Simulation summary

| Compound | Case | Method | Remark | Ec,int from the path's maximum slope, forward direction [MV/cm] | Intrinsic coercive field from the maximum slope of the switching path, backward [MV/cm] |
|---|---|---|---|---|---|
| Pca2₁ ZrO₂ with 6.25% Sc on cation sites, compensated by vacancies on 1.56% of O sites | film orientation (111), biaxial strain +3%, one Zr₃₀Sc₂O₆₃ SQS, switching path: uniform, via Pbcm, oxygen through the cation planes | LDA | the same calculation in r2SCAN+rVV10 missed its lab check; the polar phase is strongly distorted; real films switch at far lower fields | 17.2 | 17.6 |
| In-doped wurtzite AlN with In on 33.3% of cation sites | (0001) layer under equibiaxial strain of +2%, one Al₃₂In₁₆N₄₈ special quasi-random cell, domain-wall-free polarity inversion through the h-BN-like layered structure | r2SCAN+rVV10 | this method missed its lab check; real films switch at far lower fields | 32.1 | 32.6 |
| Pca2₁ ZrO₂ with 6.25% Sm on cation sites, compensated by vacancies on 1.56% of O sites | zero stress, single Zr₃₀Sm₂O₆₃ SQS cell, homogeneous polarization switching with polar and spacer layers interchanged | LDA | the same calculation in r2SCAN+rVV10 missed its lab check; real films switch at far lower fields | 7.7 | 6.0 |
| orthorhombic Pca2_1 HfO₂ with Gd and Ti on 6.25% and 3.12% of the cation sites and compensating V_O on 1.56% of the O sites | zero stress, single Hf₂₉Gd₂TiO₆₃ SQS cell, homogeneous polarization switching with polar and spacer layers interchanged | r2SCAN+rVV10 | this method missed its lab check; another path to the same state is lower; real films switch at far lower fields | 14.8 | 13.7 |
| Al-doped wurtzite Ga₀.₇₅Sc₀.₂₅N with Al on 33.3% of cation sites | zero pressure, single Ga₂₀Al₁₆Sc₁₂N₄₈ SQS realization, uniform (no nucleation or domain walls) switching through the layered hexagonal structure | r²SCAN | the same calculation in r2SCAN+rVV10 missed its lab check; real films switch at far lower fields | 24.5 | 23.9 |
| Pca2₁ Hf₀.₅Zr₀.₅O₂ with 3.12% Mg on cation sites, compensated by vacancies on 1.56% of O sites | film orientation (001), biaxial strain -1%, one Zr₁₆Hf₁₅MgO₆₃ SQS, switching path: uniform, via Pbcm, oxygen through the cation planes | r2SCAN+rVV10 | this method missed its lab check; real films switch at far lower fields | 16.4 | 16.4 |
| polar Pca2₁ phase of Hf₀.₅Zr₀.₅O₂ with 18.8 cat.% Ti | zero stress, single Hf₁₃Zr₁₃Ti₆O₆₄ SQS cell, homogeneous polarization switching with polar and spacer layers interchanged | LDA | the same calculation in r2SCAN+rVV10 missed its lab check; real films switch at far lower fields | 11.7 | 14.9 |
| wurtzite AlN with 16.7% Mg and 8.33% Ta on the cation sublattice | (0001) layer under equibiaxial strain of -2%, one Al₃₆Mg₈Ta₄N₄₈ special quasi-random cell, domain-wall-free polarity inversion through the h-BN-like layered structure | r²SCAN | the same calculation in r2SCAN+rVV10 missed its lab check; real films switch at far lower fields | 39.9 | 38.5 |
| Ga,F-codoped polar orthorhombic Hf₀.₅Zr₀.₅O₂ (Pca2₁) with Ga on 6.25% of cation sites and F on 3.12% of anion sites | zero external stress, single Hf₁₅Zr₁₅Ga₂O₆₂F₂ SQS cell, concerted ferroelectric switching via tetragonal geometry | GGA-PBEsol | the same calculation in r2SCAN+rVV10 missed its lab check; the tetragonal structure is distorted; real films switch at far lower fields | 12.6 | 8.7 |
| polar orthorhombic (Pca21) ZrO2 with Sr on 3.12% of the cation sites and compensating vacancies on 1.56% of the O sites | (111) film at -3% biaxial strain, one quasi-random Zr31SrO63 cell, uniform polarization reversal with oxygen crossing the cation planes, through Pbcm | r2SCAN+rVV10 | this method missed its lab check; real films switch at far lower fields | 12.4 | 15.2 |
| Pca2₁ Hf₀.₅Zr₀.₅O₂ with 6.25% Y on cation sites, compensated by vacancies on 1.56% of O sites | uniform switching with polar-spacer interchange, (111) film, ε_biax = +2%, one quasirandom Hf₁₅Zr₁₅Y₂O₆₃ cell | r²SCAN | the same calculation in r2SCAN+rVV10 missed its lab check; real films switch at far lower fields | 7.2 | 6.0 |
| Mg-doped wurtzite ZnO with Mg on 16.7% of cation sites | (0001) layer under equibiaxial strain of +2%, one Zn₄₀Mg₈O₄₈ special quasi-random cell, domain-wall-free polarity inversion through the h-BN-like layered structure | r2SCAN+rVV10 | this method missed its lab check; real films switch at far lower fields | 16.3 | 16.3 |